First-principles data

| Crystal | Case | Functional | Remark | Initial-state O 1s XPS shift (std. dev. over atoms) [eV] | Most negative O 1s core-level binding-energy shift from the average (initial-state approximation) [eV] | Largest upward shift of the O 1s core-level binding energy from its site-averaged value (initial-state model) [eV] |
|---|---|---|---|---|---|---|
| amorphous indium-gallium oxide (1:5 In:Ga) | 108 O atoms, quenched structure 8, no defects | r2SCAN | not checked against measurements; a learned potential made the glass | 0.34 | -1.29 | 0.89 |